Crystal; System; Method; Remark; Result
amorphous indium gallium zinc oxide with an atomic ratio of In:Ga:Zn = 2:1:3; Zn atom (bonded to 4 O at 1.89 to 2.05 Å), defect-free, quenched sample 5; LAK on r2SCAN geometries; "such values missed their lab check; a learned potential made the glass"; C_Q (e²qQ/h) of ⁶⁷Zn 21.4 MHz
InGaZnO4 (amorphous, low density, 5.24 g/cm³); "O atom (bonded to 1 In, 1 Ga and 1 Zn; 2.41 Å from the defect) at an O vacancy with one H 3.7 Å away (charge -1; as H on metal; the missing O was bonded to 1 In and 2 Zn; the metals nearest to the vacant site are In at 1.7 Å, Zn at 1.8 Å, Zn at 1.9 Å, Zn at 2.5 Å and Zn at 3.2 Å)"; LAK on r2SCAN geometries; "such values missed their lab check; a learned potential made the glass; metals trap two of the electrons, and in HSE06 such forms are almost never as stable as charge +1"; nuclear quadrupole coupling constant C_Q of ¹⁷O 4.66 MHz
reconstructed amorphous SiO2 with F; one impact of a neutral 25 eV Xe atom, incident along the normal, on a line that passes 0.56 Å from F 1.4 Å below the top and 0.92 Å from Si 2.3 Å below the top, slab at 0 K; r2SCAN molecular dynamics; "the total energy wasn't well conserved; one trajectory, not a mean; a learned potential made the glass"; "highest recoil energy among the slab's oxygen atoms 3.03 eV; highest recoil energy among the slab's silicon atoms 2.37 eV; highest recoil energy among the slab's fluorine atoms 6.93 eV"
wurtzite polymorph of AlN with As substituting for 2.08 of every 100 anions; stress-free, Al48N47As cell, single domain; r2SCAN+rVV10; not checked against measurements; "piezoelectric constant e33 1.52 C/m2; piezoelectric constant e31 -0.58 C/m2; piezoelectric constant e15 -0.31 C/m2; piezoelectric modulus e31,f of a laterally clamped film -1.01 C/m2"
W on a Si site at the Si-terminated CoSi2(111)/bilayer graphene coincidence interface; one solute atom per 1.10 nm², matched at 3:7 surface cells, rotated by 10.9°, graphene strained by 0.1% and 0.1%; rev-vdW-DF2; "not checked against measurements; an idealized interface, with no sites tried inside the graphene"; energy change on moving the solute from a substitutional site in bulk CoSi2 to the most stable segregation site -0.20 eV
bare θ-TaN(0001), ending in Ta; "Hf atom (in Cl2Hf; bonded to 2 Cl, and to 3 Ta of the surface) of reacted HfCl4 (split into Cl2Hf (on Ta) and 2 × Cl (on Ta)), coverage 1.12 per nm²"; RPBE ΔSCF on r2SCAN+rVV10 geometries; "its lab check passed, but had no case like this; the surface is metastable, as it has a lower form; its calibration, in a metal, may not carry over; other products may be lower; less sure for a transition metal in a compound"; BE(Hf 4f7/2) relative to the Fermi edge with single-line experimental calibration 14.76 eV
amorphous In-Ga oxide (In:Ga = 1:1); "O atom (bonded to 2 In and 1 Ga; to 1 In and 2 Ga without the defect; 3.86 Å from the defect) at interstitial H (charge -1; as a hydroxyl; nearest metals Ga at 2.6 Å, In at 2.6 Å, In at 2.6 Å, Ga at 3.1 Å and In at 3.2 Å)"; HSE06 on r2SCAN geometries; "such values missed their lab check; a learned potential made the glass; it may ionize in a larger cell; metals trap two of the electrons, and in HSE06 such forms are almost never as stable as charge +1; includes a lasting rearrangement of the glass"; nuclear quadrupole coupling constant C_Q of ¹⁷O 5.87 MHz
GaN(10-10), with one F on each top Ga and one H on each top N; "O atom (in Cl2MoO2; bonded to Mo, and to Ga of the surface) of reacted MoO2Cl2 (turned into Cl2FMoO2 (with F from the slab, on F and Ga)), coverage 1.01 per nm²"; HSE06 ΔSCF on r2SCAN+rVV10 geometries; "its lab check passed, but had no case like this; other products may be lower"; O 1s binding energy (referenced to the vacuum level of the adsorbate-free surface, calibrated to one measured line) 537.07 eV
gas-phase DEA channel Co(CF3)(CO)3 + e⁻ → Co(CO)3⁻ + CF3; -; r2SCAN-D4//ωB97X-D3(BJ); "not checked against measurements; the double hybrid and the other functionals disagree; a ground state's spin is unsure"; 0 K thermochemical threshold energy -0.13 eV
tantalum in fcc copper at the (111)/(-1-15)[1-10] asymmetric tilt boundary (Σ = 9); substituting for Cu 3.4 Å from the boundary plane, one solute atom per 1.00 nm²; DFT-r2SCAN; this method missed its lab check; energy change on moving the solute from a substitutional site in bulk Cu to the segregation site -0.20 eV
gaseous Mo(NtBu)(NMe2); name: (tert-butylimido)(dimethylamido)molybdenum; G0W0@ωB97X-D3(BJ)//ωB97X-D3(BJ); not checked against measurements; "electron binding energy of occupied level 25, numbered downward from the highest with degenerate levels taken together 22.6 eV; electron binding energy of occupied level 26, numbered downward from the highest with degenerate levels taken together 22.8 eV; electron binding energy of occupied level 27, numbered downward from the highest with degenerate levels taken together 26.3 eV; electron binding energy of occupied level 28, numbered downward from the highest with degenerate levels taken together 27.2 eV"
aqueous-phase hydrolysis of the Al-O linkage by H3O⁺ in the Al(OH)2(H2O)-OAl(OH)2(H2O) cluster representing Al2O3; 3 further explicit waters, etchant at 1 mol/L, hydrolysis; DLPNO-CCSD(T)/CBS//B3LYP-D4 plus ωB97M-V/SMD solvation; "this method missed its lab check; includes the metal's uptake of water; the metal may hold too few waters; forms with a further bridge, which can be much lower, were left out"; Gibbs free energy change from the separated reactants to the product complex at 25 °C -24.4 kJ/mol